DFT results

Crystal, Symmetry, System, experiment, Functional, Phonon-induced electrical resistivity parallel to the basal plane at 300 K [μΩ·cm], c-axis electron-phonon resistivity at 300 K [μΩ·cm], Electron-phonon coupling constant λ, Electron MFP at 300 K [nm]
tetragonal NiTi₂W, "P4/mmm, #123", -, -, r²SCAN, 22.00, 33.51, 0.522, 4.023
tetragonal CaCu₂ScTa, "I4̄m2, #119", -, -, r²SCAN, 146.7, 209.7, 0.756, 1.714
Ag, Fm-3m, -1.5% biaxial strain in the (111) plane, "unstrained Ag (Fm-3m): resistivity = 1.59 μΩ cm (bulk), resistivity = 1.63 μΩ cm (293 K), electron–phonon coupling constant = 0.1 (point-contact (transport-like) lambda, free-electron model, point-contact spectroscopy)", PBEsol, 1.507, 1.585, 0.117, 55.89
tetragonal HfRu₂Sb, "P4/mmm, #123", -, -, r²SCAN, 99.52, 26.81, 0.503, 4.472
hexagonal GaNTi₂, "P6₃/mmc, #194", -, -, PBEsol, 19.98, 21.20, 0.256, 8.621
tetragonal GaHfSc₂, "P4/mmm, #123", -, -, r²SCAN, 37.20, 86.12, 0.536, 3.076
tetragonal Ni₂PdPtSi₂, "P4mm, #99", uniaxial strain ∥ [001]: -0.8%, -, PBEsol, 10.07, 12.64, 0.120, 25.88
tetragonal CoNi₂RuSi₈, "P4/mmm, #123", -, -, r²SCAN, 18.39, 21.09, 0.423, 9.565